Computed values

1. Cr2Rh5Ir in No. 38: r2SCAN meta-GGA nearest-neighbour Cr–Ir distance 2.64 Å, nearest-neighbour Cr–Rh distance 2.64 Å
2. ErPaMoO6 in No. 102: r2SCAN meta-GGA nearest-neighbour Mo–O distance 2.03 Å, nearest-neighbour Pa–O distance 2.16 Å, nearest-neighbour Er–O distance 2.20 Å